Task: estimate the rev-vdW-DF2 result for CHCNH(ads) on Rh(111).
Answer: shortest C–Rh bond length between adsorbate and surface 2.00 Å, shortest N–Rh bond length between adsorbate and surface 2.06 Å, C-H bond length of the adsorbed species 1.10 Å, intra-adsorbate C–C bond length 1.42 Å, C-N bond length of the adsorbed species 1.33 Å and N-H bond length of the adsorbed species 1.03 Å